## niobium tungsten molybdenum sulfide (NbWMo2S8) (#44), +0.5% biaxial strain in the (010) plane
PBE+D3(BJ) results
density of states N(E) averaged over approximately E_F ± 0.4 eV: 0.228 states/eV per atom
strain energy per atom: 0.754 meV per atom
avg. in-plane stress (+ = tension): 1.349 GPa

## Mn-Co-Ga-Sn compound Mn3Co6Ga2Sn (#164), -3.6% uniaxial strain along [0001]
GGA-PBE results
density of states N(E) averaged over approximately E_F ± 0.4 eV: 0.502 states/eV per atom
largest local magnetic moment (spin contribution): 2.748 μ_B

## lithium manganese tantalum oxide (Li2MnTa3O8) (#160), +3% uniaxial strain along [0001], other dimensions held
GGA-PBEsol results
density of states N(E) averaged over approximately E_F ± 0.4 eV: 0.293 states/eV per atom
spin polarization P close to the Fermi level: 5.56 %
largest local magnetic moment (spin contribution): 4.171 μ_B
strain energy per atom: 4.311 meV per atom
axial stress under uniaxial loading (tensile positive): 4.476 GPa

## manganese cobalt silicide (MnCoSi) (#62)
DFT-LDA results
remark: doubtful
density of states N(E) averaged over approximately E_F ± 0.4 eV: 1.016 states/eV per atom

## molybdenum rhenium sulfide (MoReS4) (#164)
LDA (VWN) results
density of states N(E) averaged over approximately E_F ± 0.4 eV: 0.448 states/eV per atom

## ordered W0.5Mo0.5B2 (#164), +2.4% biaxial strain in the (0001) plane, other dimensions held
GGA-PBE results
density of states N(E) averaged over approximately E_F ± 0.4 eV: 0.292 states/eV per atom

## cobalt nickel silicide (CoNiSi4) (#166), -1% uniaxial strain along [11-20]
DFT-LDA results
density of states N(E) averaged over approximately E_F ± 0.4 eV: 0.207 states/eV per atom

## Ta2N2PI (#7)
rev-vdW-DF2 results
density of states N(E) averaged over approximately E_F ± 0.4 eV: 0.394 states/eV per atom